Formula; Space group; Theory; Result
rhombohedral S1 Sc2 Se1; R3m; DFT-LDA; cell volume per atom 17.8 Å^3/atom
tetragonal Co-Pt-Ni compound Co2PtNi; I4/mmm; HSE06 hybrid DFT; heat of formation -0.32 eV atom⁻¹